Calculated properties

* three-N-backbonded Si dangling bond plus SH near the interface between Si3N4 and the polar faces of GaN, 1.0 Å deep in a-Si3N4 on N-face GaN (000-1), interface 2: HISS (remark: one site in one model; a lower structure may be missing; the passivant also bonds to other atoms; the passivant doesn't stay bonded at the defect; the defect moves or rebonds away from this site; a nearby site is lower; a lower state of another sort isn't counted; the same calculation in HSE06 missed its lab check) transition level above valence band of GaN (+2/0) 2.70 eV
* H_i near the SiO2/GaN interface, both polar faces of GaN, 1.5 Å into the amorphous SiO2 from interface 1, the Ga face, (0001), of GaN against SiO2, bonded to 1 O at charge +1, bonded to 1 Ga at charge -1: DFT-r2SCAN (remark: one site in one model; the same calculation in HSE06 missed its lab check) transition level above valence band of GaN (+1/-1) 1.88 eV